{"formula": "ScZnAlSn", "sg": "Pmmm", "xc": "HSE", "bulk modulus [GPa]": 76}
{"formula": "orthorhombic CaLaPt2Si4 (calcium lanthanum platinum silicide)", "sg": "Amm2, #38", "xc": "PET-OMat-S (machine-learned potential)", "bulk modulus [GPa]": 104}
{"formula": "cubic TaNi5 intermetallic", "sg": "F-43m, #216", "xc": "SevenNet-l3i5 (machine-learned potential)", "bulk modulus [GPa]": 200}
{"formula": "tetragonal Ti2InSi (titanium indium silicide)", "sg": "P4/mmm, #123", "xc": "PET-OMAD-S (machine-learned potential)", "bulk modulus [GPa]": 117}
{"formula": "tetragonal ordered Ba3Mg0.5Hg0.5", "sg": "I4/mmm, #139", "xc": "r²SCAN", "bulk modulus [GPa]": 11}
{"formula": "orthorhombic TiAu4 intermetallic", "sg": "Pnma, #62", "xc": "EAM (force field)", "bulk modulus [GPa]": 149}
{"formula": "rhombohedral Rb3K2HgSb2 (rubidium potassium mercury antimonide)", "sg": "R-3m, #166", "xc": "PET-OMAD-S (machine-learned potential)", "bulk modulus [GPa]": 13}
{"formula": "tetragonal ScMn3Au12 intermetallic", "sg": "P4/mmm, #123", "xc": "MACE-MPA-0 (machine-learned potential)", "remark": "not the ground state", "bulk modulus [GPa]": 117}
{"formula": "monoclinic Ca4HfZr3S12 (calcium hafnium zirconium sulfide)", "sg": "Pm, #6", "xc": "MACE-MPA-0 (machine-learned potential)", "bulk modulus [GPa]": 52}
{"formula": "Cu2PtAl3", "sg": "P4/mmm", "xc": "GGA-PBEsol", "bulk modulus [GPa]": 148}
{"formula": "orthorhombic Cd2MgSbBi", "sg": "Cmc21, #36", "xc": "GGA-PBEsol", "bulk modulus [GPa]": 46}
{"formula": "TiRhCoTl", "sg": "F-43m", "xc": "SevenNet-0 (machine-learned potential)", "bulk modulus [GPa]": 158}
{"formula": "Ga4AlN2As3", "sg": "R3m", "xc": "PET-MAD-S 1.6 (machine-learned potential)", "bulk modulus [GPa]": 95}
{"formula": "cubic MgY intermetallic", "sg": "Pm-3m, #221", "case": "on the lattice of MgLa", "xc": "LDA", "bulk modulus [GPa]": 30, "measured": "unstrained MgY (Pm-3m): bulk modulus 42 GPa (Voigt average from measured stiffnesses)"}
{"formula": "monoclinic Ca2W2N5 (calcium tungsten nitride)", "sg": "C2/m, #12", "xc": "PET-OMAD-S (machine-learned potential)", "bulk modulus [GPa]": 133}
{"formula": "Er3Co2Zn", "sg": "P4/mmm", "xc": "PET-OMat-S (machine-learned potential)", "bulk modulus [GPa]": 74}